Computed values

Compound & Space group & System & Theory & Remark & Result \\
\hline
CaSi & Cmcm, #63 & missing silicon atom & r²SCAN & not checked against measurements; a lower path may exist; uses lower magnetic states in which it wasn't relaxed & migration volume (along b) 20.2 Å³; Vineyard attempt frequency (along b) 52 THz; magnitude of the saddle's imaginary frequency (along b) 3.9 THz \\
Al/Co-terminated CoAl(110) slab with adsorbed Al(iPr-amd)Cl$_2$ & - & iPr-amd: N,N'-diisopropylacetamidinate & detailed balance with unit sticking on optB88-vdW//rev-vdW-DF2 & the same calculation in rev-vdW-DF2 missed its lab check on binding energies; the program warned about an electronic state & log10 of the desorption rate constant in s⁻¹ (200 °C) 3.7; log10 of the desorption rate constant in s⁻¹ (300 °C) 6.6; log10 of the desorption rate constant in s⁻¹ (400 °C) 8.7 \\
BO on Mo(111) & - & - & optB88-vdW//rev-vdW-DF2 & the same calculation in rev-vdW-DF2 missed its lab check & formation energy (against BH3(g), H2O(g) and H2(g)) -2.79 eV \\
amorphous SiOCN with 11% H (modelled as Si40O40N18C10H14) & - & reaction Si-C + NH3 → Si-NH2 + H-C of one molecule with one Si-C bond, at one 1.84 Å bond picked as typical, with the attacked Si bonded to 1 O and 3 C, and the leaving C to 2 H and 2 Si at angles of 105°, 109° and 114° to the bond & r2SCAN+rVV10 & this method missed its lab check on reaction energies; the glass is a bond-switching model & reaction energy (from the free gas and the empty glass, negative if favourable) 0.45 eV \\
gas-phase reaction Co(CO)2(NO)(NMe3) → Co(CO)(NO)(NMe3) + CO & - & - & ωB97M-V//PBE0-D3(BJ) & this method missed its lab check; the functionals disagree widely; spin-contaminated & bond dissociation enthalpy at 298 K 104.3 kJ/mol; Gibbs energy of reaction at 298 K and 1 bar 54 kJ/mol; Gibbs energy of reaction at 500 K and 1 bar 20 kJ/mol; Gibbs energy of reaction at 700 K and 1 bar -14 kJ/mol \\
amorphous HfO$_2$ with 6.7 OH per 100 Å² of surface & - & inhibitor layer of 3-hexyne (bound by hexyne + H* → C6H11*), cell footprint 1.19 nm² & rev-vdW-DF2//r2SCAN+rVV10 & r2SCAN+rVV10 missed its lab check on layers' densities and losses; one patch of a glass that a learned potential made; this layer may not form & reaction energy per added molecule (from 0 to 0.8 per nm²) -1.77 eV; reaction energy per added molecule (from 0.8 to 1.7 per nm²) -1.68 eV; reaction energy per added molecule (from 1.7 to 2.5 per nm²) -1.56 eV; reaction energy per added molecule (from 2.5 to 3.3 per nm²) -1.08 eV \\
cerium-doped Hf$_{0.5}$Zr$_{0.5}$O$_2$, antipolar orthorhombic phase (Pbca), dopant concentration 6.25% of cation sites & - & lattice-matched to the polar phase's (111) plane under -1% biaxial strain, own minimum-energy orientation, cation disorder from a single Hf$_{15}$Zr$_{15}$Ce$_2$O$_{64}$ SQS & PBEsol & not checked against measurements & calculated band gap (counting any defect levels) 2.3 eV \\
a-InGaZnO (In:Ga:Zn = 2:1:1) & - & metal with a share of the trapped electrons at an O vacancy (charge 0) & HSE06 on r2SCAN geometries & such values missed their lab check; a learned potential made the glass; some sites may ionize in a larger cell & size of the quadrupole coupling C_Q of ⁷¹Ga (highest of 16 sites where that is Ga) 32.9 MHz; scatter (1σ) of the size of the quadrupole coupling C_Q of ⁷¹Ga (over 16 sites where that is Ga) 5.6 MHz \\
amorphous In-Ga-Zn oxide (In:Ga:Zn = 3:1:2) & - & O atom (bonded to 1 In and 3 Zn; 3.78 Å from the defect) at an O vacancy (charge 0; the missing O was bonded to 2 In and 1 Ga; nearest metals In at 1.7 Å, In at 2.3 Å, Ga at 2.4 Å, Ga at 3.1 Å and Zn at 3.5 Å) & HSE06 on r2SCAN geometries & such values missed their lab check; a learned potential made the glass; it may ionize in a larger cell & quadrupole coupling C_Q of ¹⁷O 3.09 MHz \\
H-covered Si(001)-2×1 & - & band of the symmetric B-H stretch of BH2 bonded to Ge and Si (one mode per cell) at the reacting site after the step BH3(g) + H* → BH2* + H2(g) (at a surface Ge atom next to Si), 2.4 nm² cell & PBEsol & not checked against measurements; the product may have lower forms; rough, from few k-points & infrared intensity (per cell, summed over both in-plane directions) 140 km/mol \\
Cl⁺ fragment ion production via e⁻ + TaCl$_4$(OSiH$_3$) → TaCl$_3$(OSiH$_3$) + Cl⁺ + 2e⁻ in the gas phase & - & - & r2SCAN-D4//ωB97X-D3(BJ) & not checked against measurements & thermochemical threshold energy at 0 K 17.01 eV \\
amorphous phase of InGaZnO$_4$ (270 K/ps quench) & - & Ga atom (bonded to 4 O; 3.09 Å from the defect) at interstitial H (charge -1; as H on metal; nearest metals Ga at 1.6 Å, Zn at 2.3 Å, Zn at 2.5 Å, In at 3.1 Å and Ga at 3.1 Å) & r²SCAN & not checked against measurements; a learned potential made the glass; usually not the lowest form at this charge; without the cell's charged background, about 0.2 eV higher per unit of positive charge; with the core hole its sign may differ & initial-state Ga 1s binding-energy shift (relative to its element's mean in the defect-free film) 0.01 eV; initial-state Ga 1s binding-energy shift (relative to the same atom without the defect) -0.26 eV \\
single gas-phase pair of neutral Li and Fe atoms & - & lowest-energy electronic solution found, classical scattering integral over the repulsive part of the pair potential, energy as E$_{CM}$ & scalar-relativistic MP2 & not checked against measurements & momentum-transfer cross section (at 100 eV) 1.45 Å²; momentum-transfer cross section (at 300 eV) 0.727 Å²; momentum-transfer cross section (at 1000 eV) 0.298 Å²; momentum-transfer cross section (at 3000 eV) 0.113 Å² \\
gas-phase reaction Al(CH3CH(CH2)CH3)3 → Al(CH3CH(CH2)CH3)2 + CH3CH(CH2)CH3 & - & - & r2SCAN-D4//PBE0-D3(BJ) & not checked against measurements & reaction enthalpy at 298 K 301.8 kJ/mol \\
β-N$_4$Si$_3$ & P6$_3$/m, #176 & lead replacing silicon, charge 0, atom: N with 3 Si at 1.76 Å, 2.9 Å from the defect & PBEsol ΔSCF on r2SCAN geometries & such values missed their lab check & core-level N 1s binding-energy shift (relative to the same site in the perfect crystal) 0.27 eV; core-level N 1s binding-energy shift (relative to the mean over N's sites in the perfect crystal) 0.37 eV \\
4H-SiC & P63mc & F on C's site, on the hexagonal site of C, net spin 1 μB at charge 0 and 0 μB at charge -1, in a metastable form at charge 0 & DD-r2SCAN & such values missed their lab check & vertical photoionization energy (electron release from charge -1) 0.95 eV; vertical emission energy if radiative (hole capture at charge -1) 2.55 eV \\
hydrogenated amorphous silicon nitride (SiN:H) with 20% H (modelled as Si44N62H26) & - & reaction Si-H + NH3 → Si-NH2 + H2 of one molecule with one Si-H bond, at one 1.48 Å bond picked as typical, with the attacked Si bonded to H at 1.48, N at 1.73, N at 1.74 and N at 1.81 Å, and the leaving H to 1 Si & r2SCAN on r2SCAN+rVV10 geometries & the same calculation in r2SCAN+rVV10 missed its lab check on reaction energies; the glass is a bond-switching model; includes a lasting rearrangement of the glass & reaction energy (from the free gas and the empty glass, with the by-product removed to the gas, negative if favourable) -0.21 eV \\
Ir & Fm$\bar{3}$m, #225 & bound vacancy–nitrogen pair & r2SCAN+rVV10 on rescaled r2SCAN geometries & not checked against measurements & log10 of the vacancies per host atom needed to trap half of the N (100 °C) -13.8; log10 of the vacancies per host atom needed to trap half of the N (400 °C) -8.1; log10 of the vacancies per host atom needed to trap half of the N (800 °C) -5.4 \\
third transition state in the aqueous oxidation of the Si-Ge bond of SiH(GeH3)(OH)-GeH3 (a cluster model of SiGe) by H2O2 & - & 3 further explicit waters, etchant at 1 mol/L, multistep oxidation; at this point: Ge-O forms, Si-Ge breaks, O-O breaks and H transfer & B3LYP-D4/C-PCM & - & Si-Ge distance (bond to the leaving group) 2.527 Å; magnitude of the imaginary frequency 419 cm-1 \\
epsilon1-Cu3Ge & Pmmn & r2SCAN structure, axes a < c < b & r2SCAN + SOC + Boltzmann transport with a constant mean free path & the same calculation in r2SCAN missed its lab check & apparent carrier density from the size of the mean Hall coefficient at 295 K 4.69 ×10²² cm⁻³; Hall mobility at 295 K per nm of mean free path 1.39 cm²/(V s) \\
Cl adatom on a bare rutile-TiO$_2$(110) slab & - & surface concentration 0.87E14 cm-2 & rev-vdW-DF2//r2SCAN+rVV10 & not checked against measurements; a self-trapped state could be lower; the gap nearly closes, so it's sensitive to the cell and method; depends on the slab's thickness; a bond of the surface opens & adsorption energy (negative if bound) -1.09 eV; adsorption energy (against half a free Cl2 molecule) 0.32 eV \\
single gas-phase pair of neutral Zn and In atoms & - & ΔE = E$_{pair}$ − ΣE_atom, lowest electronic state identified & scalar-relativistic MP2 & not checked against measurements & interaction energy (0.8 Å apart) 420.5 eV; interaction energy (0.9 Å apart) 266.9 eV; interaction energy (1 Å apart) 168.7 eV; interaction energy (1.1 Å apart) 105.2 eV; interaction energy (1.2 Å apart) 66.26 eV; interaction energy (1.3 Å apart) 42.37 eV \\
gas-phase dissociation Zr(CH2Ph)Cl3⁺ (rearranged) → Zr(CH2Ph)Cl2 + Cl⁺ & - & - & ωB97M-V//ωB97X-D3(BJ) & not checked against measurements & dissociation energy at 0 K 10.19 eV \\
a-InGaZnO (In:Ga:Zn = 4:2:3) & - & Ga atom (bonded to 4 O at 1.84 to 1.86 Å), sample 6, generated by quenching, no defect introduced & r²SCAN & such values missed their lab check; a learned potential made the glass & quadrupole coupling C_Q of ⁷¹Ga 16.3 MHz; field-gradient asymmetry η 0.77 \\